Calculations on the sulfur-vacancy pair (S_{N}–V_{Ga}) in wurtzite gallium(III) nitride (P63mc, #186) (charge 0, spin 1, about C1 symmetry, nucleus: Ga with 4 N at 1.93 to 1.96 Å, 1.93 Å from the atom with the most spin, the higher in isotropic coupling's size of 2 such) with HSE06 hybrid DFT (remark: the isotropic part lacks core polarization) yield an A_iso(⁶⁹Ga) of -50.2 MHz and a ⁶⁹Ga anisotropic hyperfine parameter b (A∥ = a + 2b) of 0.47 MHz.

With HSE06 hybrid DFT, we obtain for N on O's site near the interface of amorphous SiO2 on amorphous InGaZnO4 (1.3 Å into the amorphous SiO2 from interface 1, at a site bonded to 2 Si + 1 Zn) (remark: one site in one model; this method missed its lab check) an isotropic 14N hyperfine parameter at the most spin-polarized atom in charge state 0 of 29.0 MHz.

Calculations on a Cl atom (bonded to W) of intact adsorbed WCl5 on adsorbate-free Cu (111) facet (coverage 1.14 × 10¹⁴ cm⁻²) with r²SCAN ΔSCF on r²SCAN+rVV10 geometries (remark: not checked against measurements; may be in another magnetic state) yield a Cl 2p3/2 BE shift, initial-state part (adsorbate-free surface WF added, reference: Cl bonded to H in gas-phase HCl) of -0.55 eV.

Calculations on an O atom (of a hydroxyl; neighbours Ga at 1.92 Å (which has 5 O), Ga at 2.17 Å (5 O); H at 0.970 Å; 0.97 Å from the defect) at interstitial H (charge -1; as a hydroxyl; nearest metals Ga at 2.3 Å, Ga at 2.3 Å, Zn at 3.0 Å, Ga at 3.0 Å and Ga at 3.1 Å) in amorphous Ga-Zn oxide (Ga:Zn = 5:1) with r²SCAN ΔSCF (remark: a learned potential made the glass; the structure isn't a minimum in HSE06; metals trap two of the electrons; without the cell's charged background, about 0.2 eV higher per unit of positive charge) yield a XPS chemical shift ΔEb of the O 1s level relative to its mean in the defect-free film of -0.12 eV.

Calculations on the reaction Y(CH3)2* + F* + Al(CH3)3(g) → Y(CH3)3* + AlF(CH3)2(g) at the added Y atom (originally bonded to 6 F) on YF3(010) plus one YF3 unit (in-plane supercell area: 1.66 nm2) with RPBE//r²SCAN+rVV10 (remark: not checked against measurements) yield an energy change on ligand uptake of 1.21 eV.

With r2SCAN meta-GGA, we obtain for a freestanding 1.13-nm-thick (10-11)-oriented thin film of tantalum disilicide (P6222, #180) (29-layer slab, Si-terminated on both sides, outermost Si–Si interlayer spacing 0.67 Å before relaxation) (remark: not checked against measurements) an energy ΔE above the bulk crystal at T = 0 K with diamond-phase Si as the reservoir for atoms in excess of stoichiometry of 0.338 eV/atom and an excess energy normalized by nominal surface area (T = 0 K, extra atoms referred to diamond-phase Si) of 2.11 J/m^2.

Calculations on the fluorine-vacancy pair (F_{O}–V_{Zr}) in zircon-type ZrSiO4 (charge 0, spin 1/2, about C1 symmetry, nucleus: Zr with 8 O at 2.13 to 2.28 Å, 4.16 Å from the atom with the most spin) with DD-PBE0 on HSE06 geometries (remark: this charge is never the stable one; the isotropic part lacks core polarization) yield a b(⁹¹Zr) (axial hf coupling, A∥ = a + 2b) of -0.14 MHz.

With r²SCAN molecular dynamics, we obtain for a primary knock-on gallium atom in gallium(III) phosphide (F-43m, #216) (E_PKA = 17.2 eV, one run, T = 0 K, 144 atoms, CN = 4 (P), initial velocity along [-1 -0.72 0.65], 11° off the PKA→bonded neighbor vector, impact parameter b = 0.5 Å to P 2.3 Å ahead) an E_pot(t = 6.24 fs) − E_pot(perfect crystal) of 1.51 eV, an E_pot(t = 7.96 fs) − E_pot(perfect crystal) of 2.61 eV, an E_pot(t = 11.64 fs) − E_pot(perfect crystal) of 5.44 eV, an E_pot(t = 18.08 fs) − E_pot(perfect crystal) of 5.47 eV, an E_pot(t = 25.59 fs) − E_pot(perfect crystal) of 4.39 eV and an E_pot(t = 39.18 fs) − E_pot(perfect crystal) of 7.69 eV.

With LC-ωPBE-D3(BJ)/SMD//B3LYP-D4, we obtain for the aqueous cleavage of the Si-B bond of Si(OH)3-BH3⁻ (a cluster model of boron-doped silicon) by F⁻ (3 additional explicit waters, etchant concentration 1 mol/L, direct mechanism with no adduct formation, alternative to the lowest-energy path located) (remark: this method missed its lab check; continuum solvation is poor at so high a charge) a largest free energy barrier at 25 °C measured from the reactants or any preceding minimum of 153.7 kJ mol⁻¹.

With LAK on r²SCAN geometries, we obtain for an In atom (bonded to 6 O; 3.14 Å from the defect) at an O vacancy holding one H (charge +1; as H on metal; the missing O was bonded to 2 In and 2 Zn; nearest metals Zn at 1.8 Å, In at 2.0 Å, In at 2.5 Å, Zn at 2.7 Å and In at 3.5 Å) in a-InGaZnO (In:Ga:Zn = 2:1:3) (remark: such values missed their lab check, which had only other elements; a learned potential made the glass; the sign means little, as η is near 1) a ¹¹⁵In NQCC (C_Q) of -117 MHz.

With r²SCAN with semicore states, we obtain for an In atom (bonded to 5 O at 2.11 to 2.17 Å) in amorphous ternary oxide containing indium and zinc in a mole ratio of 5 to 1 (quenched structure 7, no defects) (remark: such values missed their lab check, which had only other elements; a learned potential made the glass) a ¹¹⁵In NQCC (C_Q) of 213 MHz.

Calculations on the reaction Ni(iPr-amd)2* → Ni(iPr-amd)* + iPr-amd* on Ni/Si-terminated NiSi(111) precovered with 3.9 Cl per nm² (1.54 nm² cell, iPr-amd: N,N'-diisopropylacetamidinate) with rev-vdW-DF2 (remark: this method missed its lab check on clean surfaces' barriers; the saddle has no imaginary mode on a rigid slab; the layer rearranges into a higher form than its reference, and a lower one may exist; the search may have missed a lower arrangement of the layer) yield an apparent activation energy relative to the gas-phase reactant of -1.91 eV.